First-principles data

| Compound | Symmetry | Case | Functional | Remark | Result |
|---|---|---|---|---|---|
| SP2O6F2 | P-3 | - | r2SCAN+D3(BJ) | - | average volume per atom 12.1 Å³/atom |
| MgZr3N | Pm-3m, No. 221 | - | r2SCAN | - | ρ(300 K) 33.3 micro-ohm cm |
| HfZr2Al | P4/mmm, No. 123 | - | PBEsol | - | stiffness matrix element C33 164.2 GPa; stiffness matrix element C44 86.09 GPa; unscreened plasma energy averaged over polarisation directions 3.757 eV; free-carrier plasma energy in the ab plane 3.860 eV; c-axis unscreened plasma energy 3.542 eV; bulk resistivity × MFP, directional mean 14.46 10⁻¹⁶ Ω m² |
| InGaAs2 | Cm, No. 8 | - | r2SCAN | - | crystal density 5.453 g/cc; ⟨d_NN⟩ 2.499 angstrom; a 7.188 angstrom; unit cell dimension b 12.45 angstrom; unit-cell parameter c 6.826 angstrom; lattice parameter β (conventional cell) 90.01 deg |
| Pd4PtAg4 | I4/mmm, No. 139 | under uniaxial strain of -2% in the [001] direction | r2SCAN | - | a 8.621 angstrom; unit-cell parameter c 3.835 angstrom; crystal density 12.26 g/cc; ⟨d_NN⟩ 2.781 angstrom; shortest bond length from Ag to its first coordination sphere 2.781 angstrom; distance from Ag to its farthest first-shell neighbor 2.924 angstrom |
| Au3GaAlSb5 | R3m, No. 160 | - | r2SCAN | without LO-TO splitting | highest-frequency Γ mode without LO–TO splitting 320 1/cm |
| YAuS2 | R-3m | - | GW (G₀W₀@HSE06) | - | computed E_g (direct) 4.089 eV |
| BaAlSn | P-6m2, No. 187 | - | HSE06 | - | frequency of the lowest Γ-point optical mode (negative values denote imaginary frequencies) -31.24 1/cm |
| CaCe2ZrO6 | R-3, No. 148 | - | MACE-MPA-0 (machine-learned potential) | - | frequency of the lowest Γ-point optical mode (negative values denote imaginary frequencies) 106.2 1/cm |
| La4CS2 | Cmmm | - | SevenNet-l3i5 (machine-learned potential) | - | bulk elastic modulus 56 GPa |
| Ba2Ta2Se2OF2 | I4/mmm | - | r2SCAN | - | formation enthalpy -2.30 eV per atom |
| NbPd2 | I4/mmm, No. 139 | - | PBEsol | - | average volume per atom 15.6 Å³/atom |
| Ta4NiPd5 | Cmmm, No. 65 | - | r2SCAN | - | average volume per atom 15.5 Å³/atom |
| Ti6Rh2Mn3Co | I4mm | - | PBEsol | - | bulk elastic modulus 206 GPa |
| ScZn2 | Fd-3m | - | HSE06 | doubtful: it includes the strain energy of another functional's geometry | formation enthalpy -0.35 eV per atom |
| GeSi3C4 | P-4m2, No. 115 | under uniaxial strain of -3% in the [001] direction | r2SCAN | - | average transverse strain 0.797 % |